Calculated properties

MgBaGe in P4/nmm, No. 129, (100) slab, 9.3 Å slab
functional: MACE-MPA-0 (machine-learned potential)
specific surface energy: 0.66 J/m²

NbWMo in Fmm2, (010) surface, 4.5 Å film
functional: DFT-PBEsol
specific surface energy: 3.00 J/m²

NiIrSi2 in Pmn21, (100) surface, 6.9 Å film
functional: vdW-DF-cx
remark: doubtful: it includes the strain energy of another functional's geometry
specific surface energy: 2.44 J/m²

MoTa in Cmmm, No. 65, (010) slab, 11.7 Å slab
functional: EAM (force field)
specific surface energy: 2.15 J/m²

W4Nb in I4/mmm, No. 139, (110) slab, 4.5 Å slab
functional: DFT (r2SCAN)
specific surface energy: 3.22 J/m²

BaHfCCl in R3m, (11-20) surface, 3.6 Å film
functional: PET-OMat-S (machine-learned potential)
specific surface energy: 0.52 J/m²

beta-moly disilicide, (0001) slab, 6.6 Å slab
functional: DFT (LDA)
specific surface energy: 2.39 J/m²

InScO3 in R3c, No. 161, (11-20) slab, 5.4 Å slab
functional: DFT (r2SCAN)
specific surface energy: 1.52 J/m²

CoMnV2Sb2 in R3m, No. 160, (11-20) slab, 4.1 Å slab
functional: DFT-PBE
remark: doubtful
specific surface energy: 1.59 J/m²

orthorhombic nickel monogermanide in Pnma, No. 62, (100) slab, 10.8 Å slab
functional: PET-OMat-S (machine-learned potential)
specific surface energy: 1.63 J/m²

GaNbC2 in P-3m1, No. 164, (11-20) slab, 5.3 Å slab
functional: DFT-PBEsol
specific surface energy: 1.88 J/m²

Ni2CoFe in Pmmm, No. 47, (110) slab, 8.0 Å slab
functional: EAM (force field)
specific surface energy: 1.72 J/m²

ordered In0.2Ga0.6Al0.2P in R3m, No. 160, (11-20) slab, 7.8 Å slab
functional: DFT-PBEsol
specific surface energy: 0.80 J/m²

ordered InP0.5Sb0.5 in P3m1, No. 156, (11-20) slab, 8.9 Å slab
functional: WC
remark: doubtful: it includes the strain energy of another functional's geometry
specific surface energy: 0.40 J/m²

Fe3Co2 in R-3m, (0001) surface, 4.1 Å film
functional: DFT (LDA)
specific surface energy: 3.59 J/m²

TiAl2 in Fm-3m, No. 225, (111) slab, 17.8 Å slab
functional: DFT-PBE
specific surface energy: 1.24 J/m²